Calculated properties

r2SCAN predicts that Bi2O2S [Pnnm] (under 12 GPa pressure) has a distance from S to its farthest first-shell neighbor of 3.728 Å and a ΔV/V0 of -11.43 %.
PBEsol predicts that AgMnInS3 [P1] has a distance from S to its farthest first-shell neighbor of 2.519 Å.
r2SCAN predicts that ordered ZnS0.25Se0.75 [Cm] (-1.5% isotropic strain within the (001) plane) has a distance from S to its farthest first-shell neighbor of 2.356 Å and a strain along the (001) plane normal of 1.476 %.
r2SCAN gives BaMg2SeS2 [Immm] (-3% [001] uniaxial strain) a distance from S to its farthest first-shell neighbor of 2.659 Å and an average transverse strain of 0.800 %.
HSE06 gives ordered Ba0.5Sr0.25Ca0.25S [P2/m] (+1.5% [100] uniaxial strain) a distance from S to its farthest first-shell neighbor of 3.194 Å and an average transverse strain of -0.391 %.
r²SCAN+D3(BJ) predicts that Ta6Te3S [Amm2] (-2% uniaxial strain along [010]) has a distance from S to its farthest first-shell neighbor of 2.605 Å and an average transverse strain of 0.667 %.
r²SCAN+rVV10 gives SnS [Cmc21] (-1.5% biaxial strain in the (001) plane) a distance from S to its farthest first-shell neighbor of 2.641 Å and a strain along the (001) plane normal of 1.871 %.
r2SCAN predicts that CaS3 [Aea2] (-1.5% isotropic strain within the (001) plane) has a distance from S to its farthest first-shell neighbor of 2.072 Å and a strain along the (001) plane normal of 1.631 %.
r2SCAN predicts that Sc2SSe2 [Immm] (-1.5% isotropic strain within the (001) plane) has a distance from S to its farthest first-shell neighbor of 2.588 Å and a strain along the (001) plane normal of 0.994 %.
r2SCAN predicts that InS [Pnnm] (-0.5% biaxial strain in the (001) plane) has a distance from S to its farthest first-shell neighbor of 2.559 Å and a strain along the (001) plane normal of 0.189 %.
r2SCAN gives Pb2MgSSe2 [Imm2] (+1.5% [100] uniaxial strain) a distance from S to its farthest first-shell neighbor of 3.107 Å and an average transverse strain of -0.417 %.
r2SCAN gives GaAlS3 [Cc] (+1% [001] uniaxial strain) a distance from S to its farthest first-shell neighbor of 2.335 Å and an average transverse strain of -0.263 %.
r2SCAN gives Tl2Au2Se3S [Amm2] (+2.4% uniaxial strain along [010]) a distance from S to its farthest first-shell neighbor of 2.392 Å and an average transverse strain of -0.604 %.
r2SCAN predicts that Cu2CdGeSSe3 [Cm] (under 3 GPa pressure) has a distance from S to its farthest first-shell neighbor of 2.534 Å and a ΔV/V0 of -4.000 %.
r²SCAN+D3(BJ) predicts that Nb2TiSnS8 [P-1] (+1.5% [001] uniaxial strain) has a distance from S to its farthest first-shell neighbor of 2.580 Å and an average transverse strain of -0.293 %.
r2SCAN predicts that ordered MgS0.25Te0.75 [Cm] (-1% isotropic strain within the (001) plane) has a distance from S to its farthest first-shell neighbor of 2.550 Å and a strain along the (001) plane normal of 1.163 %.
r2SCAN gives AgAlS2 [Pna21] (at 6 GPa) (remark: doubtful: two programs disagree under PBEsol) a distance from S to its farthest first-shell neighbor of 2.532 Å.
HSE06+D3 predicts that orthorhombic SiS2 [Ibam] has a distance from S to its farthest first-shell neighbor of 2.126 Å.
r2SCAN predicts that Ag2ZnSiS4 [Pmn21] (-1% biaxial strain in the (001) plane) has a distance from S to its farthest first-shell neighbor of 2.583 Å and a strain along the (001) plane normal of 0.791 %.
r2SCAN predicts that Pb6S5 [C2/m] (+2% isotropic strain within the (001) plane) has a distance from S to its farthest first-shell neighbor of 3.014 Å and a strain along the (001) plane normal of -2.488 %.
r2SCAN predicts that Rb2PdS2 [Immm] (-0.5% [100] uniaxial strain) has a distance from S to its farthest first-shell neighbor of 2.386 Å and an average transverse strain of 0.134 %.
HSE06 gives BaS2 [Immm] a distance from S to its farthest first-shell neighbor of 2.091 Å.
rVV10 gives Ti2Sn3S7Se3 [P3m1] (uniaxial [11-20] strain of +1.5%, laterally clamped) a distance from S to its farthest first-shell neighbor of 2.624 Å.
PBEsol predicts that Ba2YAg5S6 [C2/m] (-0.5% isotropic strain within the (010) plane) has a distance from S to its farthest first-shell neighbor of 3.237 Å and a strain along the (010) plane normal of 0.422 %.
r2SCAN predicts that Pb2SSe [C2/m] (-2% biaxial strain in the (001) plane) has a distance from S to its farthest first-shell neighbor of 3.023 Å and a strain along the (001) plane normal of 1.530 %.
HSE06 gives Ga2S2Te [Cc] (+3% uniaxial strain along [100], other dimensions held) a distance from S to its farthest first-shell neighbor of 2.384 Å.
r2SCAN predicts that GaPOS3 [P1] (+2.4% [001] uniaxial strain) has a distance from S to its farthest first-shell neighbor of 2.289 Å and an average transverse strain of -0.398 %.
r²SCAN+D3(BJ) predicts that N2S3O2 [C2/c] (under 4 GPa pressure) has a distance from S to its farthest first-shell neighbor of 1.628 Å and a ΔV/V0 of -16.30 %.
r2SCAN predicts that ordered AgAlSeTe0.5S0.5 [P1] has a distance from S to its farthest first-shell neighbor of 2.572 Å.
r2SCAN predicts that BaScLiSSe2 [Cmcm] (+1% biaxial strain in the (100) plane) has a distance from S to its farthest first-shell neighbor of 2.661 Å and a strain along the (100) plane normal of -0.583 %.
r2SCAN gives KSbS2 [C2/c] (-0.75% uniaxial strain along [010]) a distance from S to its farthest first-shell neighbor of 2.773 Å and an average transverse strain of 0.166 %.
r²SCAN+D3(BJ) predicts that TiS3 [Cmcm] (-1.5% biaxial strain in the (010) plane) has a distance from S to its farthest first-shell neighbor of 2.612 Å and a strain along the (010) plane normal of 0.598 %.